Calculated properties

## a-HfO2 functionalized with OH at 6.7 groups/nm², surface Hf atom (bonded to 7 O; 2.5 Å below the adsorbate-free surface's top heavy atom) beside reacted HCl (split into Cl (on Hf) and H (on O)), coverage 0.84 per nm²
r2SCAN+rVV10 results
remark: one small patch, and a learned potential made the glass; other products may be lower
shortest Hf–O bond: 2.00 Å
maximum bond distance r_max(Hf–O): 2.48 Å